DFT results

formula  symmetry  case  theory  E_sol(Fe) [eV]  ΔH_sol(Fe) at saturation [eV]  lattice volume change per dissolved iron atom [Å³]  Fe–vacancy binding energy [eV]
WMo  Cmmm  dilute Fe dopant  DFT (r2SCAN)  0.68  0.68  -2.8  0.02